Calculated properties

Ga$_{2}$Al in Fd$\bar{3}$m / DFT (r2SCAN) / DOS within ~0.2 eV of E$_{F}$ 0.370 states/eV per atom
Sc$_{2}$CS in R$\bar{3}$m, lattice parameters set to Sc$_{2}$NS values / DFT (PBEsol) / DOS within ~0.2 eV of E$_{F}$ 0.086 states/eV per atom / directionally averaged bare plasma frequency 2.246 eV / intraband plasma frequency ω$_{p}$ (E ∥ ab) 2.356 eV / direction-averaged ρλ 58.33 10⁻¹⁶ Ω m² / bulk resistivity × MFP, basal plane 53.90 10⁻¹⁶ Ω m²